## CrPbAsO6 [P312]
r²SCAN+U results
nearest-neighbour bond length d(As–O): 1.83 Å
nearest-neighbour bond length d(Cr–O): 1.86 Å
nearest-neighbour bond length d(Pb–O): 2.52 Å

## C12H14Cl2N2Sn [P21/c]
r²SCAN+rVV10 results
nearest-neighbour bond length d(H–C): 1.08 Å
nearest-neighbour bond length d(N–C): 1.34 Å
nearest-neighbour C–C distance: 1.38 Å
nearest-neighbour bond length d(Sn–C): 2.13 Å
nearest-neighbour bond length d(Sn–Cl): 2.58 Å

## Pd6Ge2Sb [P-62m]
r2SCAN meta-GGA results
nearest-neighbour bond length d(Pd–Ge): 2.48 Å
nearest-neighbour bond length d(Pd–Sb): 2.68 Å

## InZnAg6 [R-3]
r2SCAN meta-GGA results
nearest-neighbour Ag–Ag distance: 2.63 Å
nearest-neighbour bond length d(Ag–Zn): 2.77 Å
nearest-neighbour bond length d(Ag–In): 2.91 Å

## Pd5Ge3 [C2/c]
r2SCAN meta-GGA results
nearest-neighbour bond length d(Pd–Ge): 2.49 Å

## Sn2IrLa2 [C2/m]
r2SCAN meta-GGA results
nearest-neighbour bond length d(Ir–Sn): 2.70 Å
nearest-neighbour bond length d(La–Ir): 2.99 Å

## AlGa [C2/m]
r2SCAN meta-GGA results
nearest-neighbour bond length d(Ga–Al): 2.84 Å

## Al4Ag3MgCa2 [P-4m2]
r2SCAN meta-GGA results
nearest-neighbour bond length d(Ag–Al): 2.56 Å
nearest-neighbour bond length d(Mg–Al): 2.76 Å
nearest-neighbour bond length d(Ca–Ag): 3.24 Å